{"compound": "clean (0001) surface of ruthenium", "system": "reaction BuSH → C4H9S* + H* (by C-H scission; BuSH = butanethiol), 1.01 nm² cell, gas at 10 Pa", "method": "transition-state theory on rev-vdW-DF2//r²SCAN+rVV10", "remark": "this method missed its lab check on sticking probabilities; assumes that the H is carried off; with estimated vibrations", "log10 of the net rate per site in s⁻¹, ignoring competing reactions (150 °C)": 4.4, "log10 of the net rate per site in s⁻¹, ignoring competing reactions (250 °C)": 4.4, "log10 of the net rate per site in s⁻¹, ignoring competing reactions (350 °C)": 4.3, "log10 of the net rate per site in s⁻¹, ignoring competing reactions (450 °C)": 4.3}
{"compound": "Si (silicon)", "system": "hydrogen-tellurium pair (H_i–Te_Si), charge +1, C3v symmetry, local vibrational mode: the 2nd highest of 2, a bend or wag of H across its bond to Si, 2-fold degenerate", "method": "DFT (r2SCAN)", "share of the mode's kinetic energy (on the defect's H)": 0.98}
{"compound": "α-quartz SiO2", "space_group": "P3221", "system": "Al on Si's site next to N on O's site, charge 0, spin 1, about C1 symmetry, nucleus: Al with 3 O at 1.69 to 1.70 Å and 1 N at 1.93 Å, part of the defect, 1.93 Å from the atom with the most spin", "method": "r²SCAN on HSE06 geometries", "remark": "the isotropic part lacks core polarization", "isotropic ²⁷Al hyperfine coupling a [MHz]": -18.6, "axial ²⁷Al hyperfine coupling b (A∥ = a + 2b) [MHz]": 0.89}
{"compound": "a-HfO2 on a-InGa3Zn2O8", "system": "mean line of the regular Ga atoms inside the amorphous InGa3Zn2O8 in a stack", "method": "r²SCAN ΔSCF on HSE06 geometries", "remark": "one small model of the interface", "difference of the Ga 2p binding energy from that of gaseous GaCl3 (the solid's counted from the valence band maximum of amorphous InGa3Zn2O8, and the gas's from the vacuum level) [eV]": -10.26}
{"compound": "the reaction Si(CH3)2(OH)* → Si(CH3)2* + OH* on Mo(110)", "method": "r²SCAN+rVV10//rev-vdW-DF2", "remark": "the same calculation in rev-vdW-DF2 missed its lab check", "activation barrier from the adsorbed reactant [eV]": 0.53}
{"compound": "dissociation of adsorbed SiClF into SiF* and Cl* on Si-terminated Mo3Si(110)", "method": "r²SCAN+rVV10//rev-vdW-DF2", "remark": "the same calculation in rev-vdW-DF2 missed its lab check", "activation barrier from the adsorbed reactant [eV]": 0.46}
{"compound": "a-InGaZnO4", "system": "Ga atom (bonded to 4 O; 3.92 Å from the defect) at an O vacancy holding one H (charge -1; as H on metal; the missing O was bonded to 1 In, 1 Ga and 1 Zn; nearest metals Ga at 1.4 Å, In at 1.7 Å, Zn at 2.2 Å, Zn at 3.3 Å and In at 3.5 Å)", "method": "LAK on r²SCAN geometries", "remark": "such values missed their lab check; a learned potential made the glass; metals trap two of the electrons, and in HSE06 such forms are almost never as stable as charge +1", "quadrupole coupling C_Q of ⁷¹Ga [MHz]": 22.0}
{"compound": "beta-silicon nitride", "system": "niobium substituting for silicon (Nb_Si), net spin 0 μB at charge -3 and 1 μB at charge -4, in a metastable form at charge -3", "method": "HISS + one-dimensional multiphonon theory with HSE06 coupling", "remark": "one charge is never the lowest (negative U); an unsure charge correction; the repulsion is overstated; such values missed their lab check badly, and real capture can be far faster", "direct multiphonon capture cross-section at 300 K (electron capture at charge -3) [cm²]": 1.7e-23}